First-principles data

Al5Au3Ca2 [No. 36] / DFT-r2SCAN / shear modulus μ 39.7 GPa / elastic modulus (E) 103 GPa / Poisson ratio 0.30 / crystallographic density Dx 6.96 g cm⁻³ / bulk modulus B 85.9 GPa / universal anisotropy index (5G_V/GR + KV/KR − 6) 0.39
GeLa6S5 [No. 12] / r2SCAN+rVV10 / shear modulus μ 44.6 GPa / elastic modulus (E) 113 GPa / Poisson ratio 0.27 / crystallographic density Dx 5.63 g cm⁻³ / bulk modulus B 80.8 GPa / universal anisotropy index (5G_V/GR + KV/KR − 6) 1.7
InZn16Zr2 [No. 160] / DFT-r2SCAN / shear modulus μ 65.1 GPa / elastic modulus (E) 162 GPa / Poisson ratio 0.24 / crystallographic density Dx 7.74 g cm⁻³ / bulk modulus B 106 GPa / universal anisotropy index (5G_V/GR + KV/KR − 6) 0.01
GaTi4Zn3 [No. 47] / DFT-r2SCAN / shear modulus μ 68.4 GPa / elastic modulus (E) 172 GPa / Poisson ratio 0.26 / crystallographic density Dx 6.15 g cm⁻³ / bulk modulus B 117 GPa / universal anisotropy index (5G_V/GR + KV/KR − 6) 1.3
Ag4Ga3InSr2 [No. 115] / DFT-r2SCAN / shear modulus μ 21.7 GPa / elastic modulus (E) 58.0 GPa / Poisson ratio 0.34 / crystallographic density Dx 6.82 g cm⁻³ / bulk modulus B 59.1 GPa / universal anisotropy index (5G_V/GR + KV/KR − 6) 0.47
Ti2Sn3 [Cmce] / DFT-r2SCAN / shear modulus μ 51.9 GPa / elastic modulus (E) 132 GPa / Poisson ratio 0.27 / crystallographic density Dx 7.17 g cm⁻³ / bulk modulus B 95.1 GPa / universal anisotropy index (5G_V/GR + KV/KR − 6) 0.11
AsCu2PSr2 [No. 187] / DFT-r2SCAN / shear modulus μ 48.2 GPa / elastic modulus (E) 117 GPa / Poisson ratio 0.21 / crystallographic density Dx 5.25 g cm⁻³ / bulk modulus B 66.4 GPa / universal anisotropy index (5G_V/GR + KV/KR − 6) 0.24
Al2FePt9 [No. 123] / DFT-r2SCAN / shear modulus μ 96.4 GPa / elastic modulus (E) 256 GPa / Poisson ratio 0.33 / crystallographic density Dx 17.6 g cm⁻³ / bulk modulus B 249 GPa / universal anisotropy index (5G_V/GR + KV/KR − 6) 0.31